Crystal & Space group & Theory & Remark & Formation energy referenced to the F-43m phases of NbCoGe and NbCoSi [meV atom⁻¹] \\
\hline
Co2Nb2SiGe & P-4m2, tetragonal & LDA & doubtful: it includes the strain energy of another functional's geometry & -0.004 \\